Computed values

| Crystal | Space group | Theory | Result |
|---|---|---|---|
| FeCoAl3 | R3m | DFT (r2SCAN) | magnetic moment per atom 0.5 μB per atom |
| Pt3P4 | P1 | r²SCAN+rVV10 | mass per unit volume 10.73 g/cm^3; energy above the convex hull of competing phases 46 meV/atom; cohesive energy of the solid 5.31 eV per atom; density of states at the Fermi energy 0.14 per eV per atom |